| compound | space group | case | functional | d(Zn–O) of the most stretched bond at shear strain γ = 0% [angstrom] | d(Zn–O) of the most stretched bond at shear strain γ = 1.4% [angstrom] | d(Zn–O) of the most stretched bond at shear strain γ = 3.5% [angstrom] | d(Zn–O) of the most stretched bond at shear strain γ = 7% [angstrom] | d(Zn–O) of the most stretched bond at shear strain γ = 10.5% [angstrom] | d(Zn–O) of the most stretched bond at shear strain γ = 14% [angstrom] |
|---|---|---|---|---|---|---|---|---|---|
| ZnO | P63mc | wurtzite structure, in shear on (11-20) along [0001], other stresses relaxed | r²SCAN | 1.973 | 1.973 | 1.974 | 1.975 | 1.977 | 1.980 |